Computed values

| Formula | System | Functional | Remark | Result |
|---|---|---|---|---|
| S-adsorbed Au(100) (θ = 8.9 S/nm², initially adsorbate-free surface) | reaction 1/2 S2(g) → S(surface), 1.34 nm² slab cell | RPBE//r²SCAN+rVV10 | r2SCAN+rVV10 missed its lab check; a rebuilt layer, which a real surface needn't reach | average reaction energy from zero to this coverage -0.59 eV; mean energy of reaction for raising the coverage from 5.9 per nm² to this value -0.16 eV |
| gaseous RuF(CO) | name: carbonylfluororuthenium | G0W0@ωB97X-D3(BJ)//ωB97X-D3(BJ) | not checked against measurements | BE of occupied level 1 (levels counted from the highest, degeneracies grouped) 9.4 eV; BE of occupied level 2 (levels counted from the highest, degeneracies grouped) 9.5 eV; BE of occupied level 3 (levels counted from the highest, degeneracies grouped) 10.5 eV; BE of occupied level 4 (levels counted from the highest, degeneracies grouped) 11.9 eV; BE of occupied level 5 (levels counted from the highest, degeneracies grouped) 12.8 eV; BE of occupied level 6 (levels counted from the highest, degeneracies grouped) 13.2 eV |
| inward diffusion of N at the W(100) surface | 1.2 N atoms/nm², from its most stable site on the surface to that up to 2.15 Å deep | r²SCAN+rVV10 on rescaled rev-vdW-DF2 geometries | the same calculation in rev-vdW-DF2 missed its lab check | zero-point-exclusive overall barrier height 4.79 eV |
| reaction MoH2Cp2(g) + 2/3 CH3OH(g) → Mo(s) + 10/3 CH3CCH(g) + 2/3 HCHO(g) | - | r²SCAN+rVV10//rev-vdW-DF2 | this method missed its lab check, putting depositions too far uphill | reaction energy (electronic) 5.41 eV; Gibbs free energy change at 200 °C for gaseous reactants and products each at 1 bar 3.02 eV; Gibbs free energy change at 300 °C for gaseous reactants and products each at 1 bar 2.55 eV; Gibbs free energy change at 400 °C for gaseous reactants and products each at 1 bar 2.09 eV |